Calculated properties

HSE gives the (100) facet of Ga1 Mn1 Ni1 Pd1 (I-4m2, #119) (film thickness 3.8 Å) a density of states within about 0.2 eV of the Fermi energy of 0.396 states/eV per atom and a maximum local spin moment of 4.442 μ_B. r²SCAN gives the (001) facet of Mo5 Nb6 Rh1 (Immm, #71) (film thickness 20.3 Å) a density of states within about 0.2 eV of the Fermi energy of 0.703 states/eV per atom. r2SCAN-L predicts that Au1 Cu4 (I4/m, #87) has a density of states within about 0.2 eV of the Fermi energy of 0.292 states/eV per atom. GGA-PBEsol gives the (100) surface of BaNi2Ga2 (I4/mmm) (10.4 Å film) a density of states within about 0.2 eV of the Fermi energy of 0.675 states/eV per atom. HSE predicts that As2 In3 P1 (P-3m1, #164) (remark: doubtful) has a density of states within about 0.2 eV of the Fermi energy of 0.416 states/eV per atom. PBEsol+SOC gives Ni2 Sn1 Tb2 (P4/mbm, #127) a density of states within about 0.2 eV of the Fermi energy of 3.404 states/eV per atom, a maximum local spin moment of 5.727 μ_B and a magnitude of the largest atomic orbital magnetic moment of 1.630 μ_B. vdW-DF3-opt1 predicts that the (110) facet of Al1 Cu1 Ni1 Zn1 (F-43m, #216) (film thickness 6.1 Å) has a density of states within about 0.2 eV of the Fermi energy of 0.414 states/eV per atom. vdW-DF-cx predicts that the (10-10) facet of Ag1 In1 Sr1 (P-62m, #189) (film thickness 20.2 Å) has a density of states within about 0.2 eV of the Fermi energy of 0.575 states/eV per atom. rVV10 predicts that the (001) facet of Rh4 Ru1 (I4/m, #87) (film thickness 7.5 Å) has a density of states within about 0.2 eV of the Fermi energy of 1.735 states/eV per atom. GGA-PBEsol gives the (11-20) facet of Hf1 N1 Ti1 (P3m1, #156) (film thickness 15.5 Å) a density of states within about 0.2 eV of the Fermi energy of 0.828 states/eV per atom. HSE predicts that the (100) facet of Ag1 Ti3 (P4/nmm, #129) (film thickness 8.6 Å) has a density of states within about 0.2 eV of the Fermi energy of 0.645 states/eV per atom. DFT-LDA gives the (101) surface of YHf2Rh3 (P4/mmm) (9.2 Å film) a density of states within about 0.2 eV of the Fermi energy of 0.786 states/eV per atom. GGA-PBEsol predicts that the (010) facet of Au1 Br5 La4 (C2/m, #12) (film thickness 4.1 Å) has a density of states within about 0.2 eV of the Fermi energy of 0.664 states/eV per atom. HSE03 predicts that the (010) facet of Ge2 Pt1 Rh1 (Pmn2₁, #31) (film thickness 11.1 Å) has a density of states within about 0.2 eV of the Fermi energy of 0.467 states/eV per atom. r²SCAN gives the (11-20) surface of Hf2NiCu3Ga2 (P3m1) (6.2 Å film) a density of states within about 0.2 eV of the Fermi energy of 0.732 states/eV per atom. GGA-PBEsol gives Hg3 Sr1 (P6₃/mmc, #194) a density of states within about 0.2 eV of the Fermi energy of 0.462 states/eV per atom.